First-principles data

Within rev-vdW-DF2, the band of the bend of OH bonded to two Hf (the 3rd highest in wavenumber of 4 such; 3 modes per cell) at the reacting site after the step O-H* + MoO2Cl2 → O-MoO2Cl* + HCl on hydroxyl-covered monoclinic HfO$_2$(001) with 7.6 bridged OH groups per nm² (1.1 nm² cell) (remark: such values missed their lab check in r2SCAN+rVV10; the product may have lower forms) is found to have a harmonic wavenumber (intensity-weighted mean) of 766 cm-1.